Simulation summary

1. pristine (110) face of RuAl, ordered monolayer of the thiol C12H26S (R-SH → RS* + ½ H2, R = dodecyl), 3.99 molecules/nm², 1 per cell: rev-vdW-DF2 (remark: r2SCAN+rVV10's magnetism here may be an artefact) number of gauche bonds in the tails 0 per cell, mean number of bonds to the surface 2 per molecule, mean bond length from the molecule's S to the surface's Ru 2.33 Å
2. galena (PbS) [Fm-3m], interstitial H: r2SCAN+rVV10 with HSE06 band edges (remark: this method missed its lab check) highest stable charge 1 e, lowest stable charge -1 e
3. Ga_1 on clean MgO(100): transition-state theory on rev-vdW-DF2 with r2SCAN+rVV10's prefactor (remark: the same calculation in r2SCAN+rVV10 missed its lab check on barriers; only a scale, as the barrier is under 3 kT) rate per path of hopping in the easiest direction (25 °C) 1e+11 s⁻¹, rate per path of hopping in the easiest direction (100 °C) 1.7e+11 s⁻¹, rate per path of hopping in the easiest direction (250 °C) 3.1e+11 s⁻¹, rate per path of hopping in the easiest direction (400 °C) 4.3e+11 s⁻¹
4. Mg and Hf co-doped wurtzite GaN (16.7% and 16.7% of cation sites, respectively), uniform switching path through layered-hexagonal, (0001) film, ε_biax = 0%, one quasirandom Ga32Mg8Hf8N48 cell: r2SCAN+rVV10 (remark: not checked against measurements) switching barrier 344.3 meV per formula unit, energy of the reversed state relative to the start, with the dopants left in place -1.3 meV per formula unit, spontaneous polarization (half the charge switched along c) 120.6 μC/cm²
5. beta-Si3N4, Ti substituting for Si paired with B substituting for Si, charge 0, spin 1/2, about Cs symmetry, nucleus: Si with 4 N at 1.73 to 1.74 Å, 3.36 Å from the atom with the most spin, mean of 2 alike: HSE06 net spin on the atom (in its Voronoi cell) 0.000 electrons, net p spin on the atom (in its PAW sphere) -0.001 electrons, net d spin on the atom (in its PAW sphere) 0.001 electrons
6. monoclinic ZrO2, N interstitial, net magnetization 0 μB (q = +1), 1 μB (q = 0), metastable geometry for q = +1: DD-r2SCAN (remark: one charge is never the lowest (negative U)) mass-weighted displacement ΔQ between the charge states (+1/0) 6.48 amu^½ Å, largest displacement of an atom between the charge states (+1/0) 0.97 Å
7. InAl3As4 [P-43m], Ir substituting for Al, atomically ordered alloy: DD-RSH-CAM (remark: spin-orbit coupling matters here, and is left out; less sure for a partly filled d or f shell; a charge may not be stable) transition level above valence band (+2/+1) 0.16 eV, transition level below conduction band (+2/+1) 2.10 eV
8. V_O+H complex in a-InSnO with In:Sn = 1:1, mean over sites, Fermi level at the conduction band minimum, against ½O2 and ½H2: HSE06 (relaxed in HSE06) (remark: a learned potential made the glass; not checked against measurements; some of its traps are shallow in r2SCAN, and may ionise in a larger cell; at some sites another trap is over 1 eV lower) formation energy (charge -1) 4.48 eV